Simulation summary

Q: What does DFT (r2SCAN) give for P substituting for O in Sr2MnGe2OS6 (space group P-421m) (1 in 4) (remark: not the ground state; doubtful)?
A: The total spin moment m_s of the cell is 19 Bohr magnetons.

Q: What does PET-OMAD-S (machine-learned potential) give for AgCu2Al4 (space group R-3m)?
A: The Voigt–Reuss–Hill shear modulus is 32.81 GPa, the E_VRH is 88.08 GPa, the C11 is 143.4 GPa, the C12 is 63.74 GPa, the C13 is 68.72 GPa and the C33 is 148.2 GPa.

Q: What does PET-OMAD-S (machine-learned potential) give for La8As3PSe4 (space group C2)?
A: The cell volume per atom is 28.0 Å³/atom.

Q: What does WC give for MnP-type platinum silicide(110) (film thickness 6.1 Å)?
A: The calculated E_gap is 0.00 eV.
Experimentally, bulk PtSi (B31, Pnma) has a band gap of 0 eV (a metal, no gap).

Q: What does optB88-vdW give for the (001) surface of Sc2SbSe (space group Pnma) (20.2 Å film)?
A: The D(E) averaged from about 0.2 eV below to about 0.2 eV above E_F is 0.753 states/eV per atom.

Task: estimate the hybrid DFT (HSE06) result for CsHg2TlTeSe3 (space group P1).
Answer: photon energy at which the absorption coefficient reaches 10 μm⁻¹ 2.529 eV, 589 nm reflectivity 24.17 %, real refractive index (589 nm) 2.934, imaginary part of the refractive index at 589 nm 0.021, real refractive index (193 nm) 1.685 and imaginary part of the refractive index at 193 nm 1.331

Q: What does PBEsol+SOC give for HfMnIrRh(110) (space group F-43m) (film thickness 4.4 Å)?
A: The D(E) averaged from about 0.2 eV below to about 0.2 eV above E_F is 0.787 states/eV per atom, the max. atomic spin moment m_s is 3.651 Bohr magnetons and the largest single-atom μ_orb (magnitude) is 0.016 Bohr magnetons.

Q: What does hybrid DFT (HSE06) give for Br substituting for S in Hg2STe (space group I-42d) (1 in 8) (remark: doubtful: the k-mesh, or the interpolation on it, may be too coarse)?
A: The ΔE_sub is -0.06 eV.

Q: What does DFT-PBEsol give for Sc2V2GeSi (space group P4mm)?
A: The D(E) averaged from about 0.4 eV below to about 0.4 eV above E_F is 0.823 states/eV per atom, the degree of spin polarisation around E_F is 0.06 % and the max. atomic spin moment m_s is 0.164 Bohr magnetons.

Q: What does hybrid DFT (HSE06) give for neutral nitrogen at an interstitial site in Sr3PtSn3 (space group P-1) (pure-element reservoirs, 28-atom supercell) (remark: doubtful: it includes the strain energy of another functional's geometry)?
A: The energy of formation is 0.71 eV.

Q: What does DFT-PBEsol give for a neutral zinc-on-scandium antisite in ScZnCrO4 (space group Imma) (pure-element reservoirs, 28-atom supercell)?
A: The energy of formation is 5.65 eV.

Q: What does DFT-PBEsol give for Ga substituting for As (site 1 of 3) in La2RhCo3As4 (space group C222) (1 in 12)?
A: The D(E) averaged from about 0.4 eV below to about 0.4 eV above E_F is 0.658 states/eV per atom, the degree of spin polarisation around E_F is 4.97 %, the total spin moment m_s of the cell is 2.427 Bohr magnetons and the max. atomic spin moment m_s is 0.724 Bohr magnetons.

Q: What does HSEsol give for AlSiCN (space group P3m1)?
A: The calculated lowest direct band-gap energy E_dir is 5.341 eV.

Task: estimate the TASK result for an atomically thin sheet of SbSeCl (space group R-3m) (3-layer slab).
Answer: CBM effective mass 0.23 m0

Q: What does DFT (LDA) give for platinum on the cobalt site in MgZrIrCo (space group F-43m) (on 1 of 8 sublattice sites) (remark: doubtful: it includes the strain energy of another functional's geometry)?
A: The ΔE_sub is -0.89 eV.

Q: What does r²SCAN+rVV10 give for a neutral Sc-on-Ta antisite in Ba2ScTaO6 (space group P4/mmm) (40-atom cell)?
A: The total spin moment m_s of the cell is 2 Bohr magnetons and the max. atomic spin moment m_s is 0.200 Bohr magnetons.